Calculated properties

formula	symmetry	case	theory	remark	result
wurtzite InN	P63mc	interstitial Ru, with the pure elements as reservoirs	rev-vdW-DF2 with HSE06 band edges	an unsure finite-size correction; a lower state may be missing; not checked against measurements	formation energy with Fermi level in mid gap 3.05 eV; most stable charge with Fermi level in mid gap 3 e
a-SiO2 with a surface OH coverage of 4.1 per nm²	-	reaction [C2H3O2]* + MoOF4 → F* + [C2H3O2]MoOF3 at a full inhibitor layer of acetic acid (bound by AcOH + OH* → C2H3O2* + H2O; 3.4 per nm²), less one molecule per cell,, lateral cell area 1.45 nm², under 10 Pa of gas	transition-state theory on rev-vdW-DF2//r2SCAN+rVV10	not checked against measurements; from a constrained structure, not a true saddle; one patch of a glass that a learned potential made; the slab has a lower form; with estimated vibrations	Arrhenius activation energy of the reaction from the adsorbed state (400 °C) 0.66 eV; log10 of the rate constant of the reaction from the adsorbed state in s⁻¹ (400 °C) 8.3; log10 of the reverse rate constant in s⁻¹ (400 °C) 7.9; log10 of the reaction probability per collision (400 °C) -3.5
SiHN(CH3)2 adsorbed on Si-terminated MnP-type RhSi(011) (axes b < a < c)	-	-	r2SCAN+rVV10//rev-vdW-DF2	the same calculation in rev-vdW-DF2 missed its lab check	formation energy (against CH4(g), NH3(g), SiH4(g) and H2(g)) -0.30 eV
amorphous InGaZnO4	-	O atom (bonded to 2 In and 1 Ga; 1.43 Å from the defect) at interstitial H (charge +1; as a hydroxyl; nearest metals Ga at 2.3 Å, In at 2.7 Å, In at 2.8 Å, Ga at 2.8 Å and In at 3.0 Å)	LAK on r2SCAN geometries	such values missed their lab check; a learned potential made the glass	quadrupole coupling C_Q of ¹⁷O 3.13 MHz
baddeleyite (ZrO2)	-	Te(O), O site with Zr coordination number 3 and average bond distance 2.09 Å, supercell moment 0 μB for charge +2, 1 μB for charge +1, metastable atomic arrangement for charge +1	HISS	it has rearranged away from the named sites; one charge is never the lowest (negative U); the host also self-traps holes; such barriers missed their lab check, and real ones can be far lower	classical capture barrier from the configuration-coordinate curves (hole capture at charge +1) 1.23 eV; Marcus capture barrier (hole capture at charge +1) 0.74 eV
substitutional Ti at the Mo site 1.5 Å below the Si-terminated Mo3Si(110) surface	-	-	BEEF-vdW on rescaled rev-vdW-DF2 geometries	the same calculation in rev-vdW-DF2 missed its lab check on pure metals	substitution energy (Ti taken from solid Ti, Mo returned to solid Mo) -0.75 eV; segregation energy (from the like site 4.1 Å deep, negative if this site is favored) 0.03 eV
a 4-atom In cluster on hydroxylated α-Al2O3(0001), with 15.3 bridging OH per nm²	-	lowest form found, unreacted with the surface	HSE06+D3(BJ)//r2SCAN+rVV10	the same calculation in r2SCAN+rVV10 missed its lab check	binding energy per atom against isolated adatoms (positive if bound) 0.63 eV; binding energy per atom against free atoms (positive if bound) 1.73 eV; energy to split into adsorbed clusters of 2 and 2 atoms 1.44 eV
OH-covered monoclinic HfO2(-111) (2.3 terminal OH nm⁻², 2.3 bridging OH nm⁻², 2.3 H2O nm⁻²)	-	band of the O-H stretch of OH bonded to Hf (3 modes per cell), in-plane cell area of 1.3 nm²	rev-vdW-DF2	such values missed their lab check in r2SCAN+rVV10	harmonic wavenumber (intensity-weighted mean) 3669 cm-1
amorphous mixed oxide of indium, gallium and zinc in the atomic proportions 1:1:2	-	O atom (bonded to 2 In and 2 Zn at 1.91 to 2.28 Å), melt-quench model no. 3, without defects	HSE06 on r2SCAN geometries	such values missed their lab check; a learned potential made the glass	quadrupole coupling C_Q of ¹⁷O -2.85 MHz
monoclinic (P21/c) HfO2 with P on 12.5% of the cation sites and compensating vacancies on 3.12% of the cation sites	-	stress-free, one quasi-random Hf27P4O64 cell	HSE06 on r2SCAN+rVV10 geometries	not checked against measurements	calculated band gap (counting any defect levels) 5.52 eV
thermal ALD of Ru on Ru(0001) from Ru(C6H6)(chd), then O2, then H2	-	doses: 10 Pa for 2 s then 100 Pa for 10 s then 100 Pa for 10 s, with 5 s purges, chd: 1,3-cyclohexadiene	a mean-field microkinetic model on RPBE//rev-vdW-DF2 (worse than guessing on published processes)	this model missed its lab check; depends on steps whose barriers are unknown; the model has no sink for the precursor's carbon, so any that stays limits growth; no growth of Ru, with solid RuO2 favoured; that may be false, as this functional puts deposition too far uphill	net Ru growth per cycle (100 °C) 0.00 atoms/nm²
amorphous In-Ga-Zn oxide (In:Ga:Zn = 2:1:1)	-	12 O atoms (those within 4 Å of the defect) at an O vacancy holding one H (charge +1; as H on metal; the missing O was bonded to 2 In, 1 Ga and 1 Zn; nearest metals In at 2.1 Å, Zn at 2.2 Å, In at 2.2 Å, Ga at 2.5 Å and Zn at 3.0 Å)	r2SCAN	not checked against measurements; a learned potential made the glass; without the cell's charged background, about 0.2 eV higher per unit of positive charge	mean initial-state O 1s binding-energy shift (relative to the same atoms without the defect) 0.12 eV
gas-phase abstraction Ru(PhEt)(chd) + H → Ru(cyclo[CH2CHCHCHCHCH])(PhEt) + H2	-	PhEt: ethylbenzene, chd: 1,3-cyclohexadiene	transition-state theory with Eckart tunneling on PBE0-D3(BJ)//ωB97X-D3(BJ)	not checked against measurements	log10 of the rate constant in cm³ molecule⁻¹ s⁻¹ (100 °C, high-pressure limit) -11.4; log10 of the rate constant in cm³ molecule⁻¹ s⁻¹ (200 °C, high-pressure limit) -11.3; log10 of the rate constant in cm³ molecule⁻¹ s⁻¹ (300 °C, high-pressure limit) -11.2; log10 of the rate constant in cm³ molecule⁻¹ s⁻¹ (400 °C, high-pressure limit) -11.1
GaAs	-	O(As), 1E20 defects/cc, defect charge +1, free-carrier scattering off	HSE06 (partly with r2SCAN force constants) + T-matrix and Boltzmann transport	the same calculation in r2SCAN missed its lab check on dopants that give free carriers; the defect's scattering is probably a little low	lattice thermal conductivity at 300 K (free paths limited by boundaries to 20 nm) 5.42 W/(m K); lattice thermal conductivity at 300 K (free paths limited by boundaries to 100 nm) 10.0 W/(m K); lattice thermal conductivity at 300 K (free paths limited by boundaries to 1000 nm) 16.2 W/(m K)
defect complex of an oxygen vacancy and an added hydrogen atom near the a-Al2O3/a-InGaZnO4 heterointerface	-	a-InGaZnO4 side of interface 1, d = 2.4 Å	HISS	one site in one model; a metastable level in HSE06; the passivant doesn't stay bonded at the defect; its depth differs with its charge; the same calculation in HSE06 missed its lab check	transition level above valence band of amorphous InGaZnO4 (+2/+1) 1.26 eV
GaN	-	Ge(Ga), defect charge of +1	PBEsol	-	distance from Ge to N (the 4 nearest N) 1.90 Å; stretching force constant between Ge and N (the 4 nearest N) 11.2 eV/Å²
Ce(C6H5O2)(H2O)7²⁺ (aq)	-	capped square antiprismatic, doublet, ligand bound by 1 phenolic O and 1 phenolic OH, protonated at coordinated phenolic O; ligand, in any protonation state: catecholate	ωB97M-V/SMD//B3LYP-D4 with 12 explicit outer waters	-	total intrinsic atomic orbital charge on the outer waters 0.40 e
5-layer WSe2 with AbA BcB AbA CaC AbA stacking	-	sites labeled bottom to top, uppercase for anions and lowercase for cations	rev-vdW-DF2	not checked against measurements	valence band maximum relative to the vacuum above -5.075 eV; conduction band minimum relative to the vacuum above -4.028 eV
bare Cu(111)	-	reaction RuO4 → RuO3* + O* at a full inhibitor layer of pivalic acid (bound by tBuCOOH → C5H9O2* + ½ H2; 3.4 per nm²), less one molecule per cell,, 1.48 nm² cell, gas at 10 Pa	transition-state theory on optB88-vdW//r2SCAN+rVV10	not checked against measurements; the inhibitors move aside, over an unknown barrier; with estimated vibrations	Arrhenius activation energy of the reaction from the adsorbed state (250 °C) 0.95 eV; log10 of the rate constant of the reaction from the adsorbed state in s⁻¹ (250 °C) 4.0; log10 of the reverse rate constant in s⁻¹ (250 °C) 10.9; log10 of the forward rate per site in s⁻¹, ignoring the reverse reaction (250 °C) 3.8
oxidation of SiH2(GeH3)-H (a cluster analogue of SiGe) at its Si-H bond by ethaneperoxoic acid in aqueous media	-	explicit solvation by 3 extra waters, 1 molar etchant, oxidation in more than one elementary step	ωB97M-V/SMD//B3LYP-D4	this method missed its lab check; the change with temperature is unreliable	Gibbs energy barrier at 80 °C (largest rise from the reactants or any minimum reached first) 146.9 kJ/mol; log10 of the Eyring rate per bond in s⁻¹ (80 °C, 1 mol/L of etchant) -8.9
reactant complex of the gas-phase oxidative addition Ru(PhEt) + H2O → RuH(PhEt)(OH)	-	triplet; PhEt: ethylbenzene	PW6B95-D3(BJ)//ωB97X-D3(BJ) (ωB97X-V for some structures)	not checked against measurements	enthalpy at 298 K relative to the separated reactants -44.3 kJ/mol
N2H4* dissociation to 2 NH2* on Ir(111) pre-covered with 13.6 F atoms/nm²	-	in-plane cell area 1.03 nm²	rev-vdW-DF2	this method missed its lab check on clean surfaces' barriers; any barrier to entering the layer is left out; no saddle, and the path may rise further	energy of the proposed path's top relative to the gas-phase reactant -3.69 eV
Ta(CH3)2(ads) → Ta(CH3)(ads) + CH3(ads) on Al3Ta(110) with Al termination	-	-	r2SCAN+rVV10//rev-vdW-DF2	the same calculation in rev-vdW-DF2 missed its lab check; the saddle has no imaginary mode on a rigid slab	activation barrier from the adsorbed reactant 0.87 eV
H-passivated Si(100)-2×1 with each dimer atom bonded to one H	-	reaction Si-H* + SiHCl3 → Si-SiHCl2* + HCl, lateral cell area 1.18 nm², under 10 Pa of gas	transition-state theory on HSE06-D3(BJ)//r2SCAN+rVV10	r2SCAN+rVV10 missed its lab check on sticking probabilities; with estimated vibrations	log10 of the net rate per site in s⁻¹, ignoring competing reactions (150 °C) -17.0; log10 of the net rate per site in s⁻¹, ignoring competing reactions (250 °C) -13.7; log10 of the net rate per site in s⁻¹, ignoring competing reactions (350 °C) -11.4; log10 of the net rate per site in s⁻¹, ignoring competing reactions (450 °C) -9.7